Simulation summary

crystal & case & theory & remark & result \\
\hline
bare ruthenium(0001) & reaction [C6H5O]* + Ru(tmm)(CO)3 → [C6H5O]Ru(tmm)(CO)2* + CO (Ru(tmm)(CO)3 = tricarbonyl(trimethylenemethane)ruthenium) at a full inhibitor layer of phenol (bound by phenol → C6H5O* + ½ H2; 2.5 per nm²), supercell area of 1.57 nm² & optB88-vdW//r2SCAN+rVV10 & not checked against measurements & transition-state energy (relative to the separated reactants) 1.03 eV; activation barrier (from the adsorbed state) 1.73 eV; reaction energy (from the separated reactants to the adsorbed products) 0.58 eV; reaction energy (from the separated reactants to the separated products) 0.81 eV \\
amorphous SiO2 surface bearing 4.1 OH groups per nm² & reaction AlH3(NMe3) → AlH3* + NMe3 (AlH3(NMe3) = trihydrido(trimethylamine)aluminium) at a full inhibitor layer of (dimethylamino)trimethylsilane (bound by SiMe3(NMe2) + H* → SiC3H9* + C2H7N; 2.8 per nm²), less one molecule per cell,, surface cell area 1.45 nm², p = 10 Pa & transition-state theory on rev-vdW-DF2//r2SCAN+rVV10 & not checked against measurements; from a constrained structure, not a true saddle; one patch of a glass that a learned potential made; the products lie above the transition state; the slab has a lower form; with estimated vibrations & log10 of the net rate per site in s⁻¹, ignoring competing reactions (150 °C) -1.3; log10 of the net rate per site in s⁻¹, ignoring competing reactions (250 °C) -0.4; log10 of the net rate per site in s⁻¹, ignoring competing reactions (350 °C) 0.1 \\
amorphous HfO2 surface bearing 6.7 OH groups per nm² & tris(cyclopentadienyl)lanthanum adsorbed on a full inhibitor layer of (dimethylamino)trimethylsilane (bound by SiMe3(NMe2) + H* → SiC3H9* + C2H7N; 2.5 per nm²), supercell area of 1.19 nm² & rev-vdW-DF2//r2SCAN+rVV10 & not checked against measurements; one patch of a glass that a learned potential made & molecular adsorption energy (negative if bound) -0.94 eV \\
bare TiN(100) slab & reaction ZrCl4 → ZrCl3* + Cl* at a full inhibitor layer of aniline (bound by aniline → C6H6N* + ½ H2; 4.5 per nm²), less one molecule per cell,, surface cell area 1.78 nm², p = 10 Pa & transition-state theory on r2SCAN+rVV10 & not checked against measurements; an unconfirmed saddle; its electronic state is in doubt; with estimated vibrations & log10 of the prefactor of the reaction from the adsorbed state in s⁻¹ (250 °C) 13.1 \\
bare W(110) & reaction Si(OH)(OtBu)3 → Si(OH)(OtBu)2* + OtBu* (Si(OH)(OtBu)3 = tris(tert-butoxy)(hydroxy)silane) at a full inhibitor layer of (dimethylamino)trimethylsilane (bound by SiMe3(NMe2) → SiC5H14N* + ½ H2; 2.0 per nm²), less one molecule per cell,, 1.48 nm² cell, gas at 10 Pa & transition-state theory on optB88-vdW//r2SCAN+rVV10 & not checked against measurements; an unconfirmed saddle; with estimated vibrations & log10 of the rate constant of the reaction from the adsorbed state in s⁻¹ (250 °C) -11.1 \\